the reaction Ti(N(CH3)2)2Cl2* → Ti(N(CH3)2)2Cl* + Cl* on Al-terminated Al3Ti(110) precovered with 8.6 C per nm², 1.4 nm² cell by rev-vdW-DF2 (remark: this method puts whole depositions too far uphill; the surface itself rearranges; the layer rearranges into a lower form than its reference; it may split as it lands; the layer rearranges into a higher form than its reference, and a lower one may exist; an adsorbed state may be short-lived; the layer has a lower arrangement that the search missed; may include a further rebuilding of the surface) => ΔE_rxn (species adsorbed separately) -0.88 eV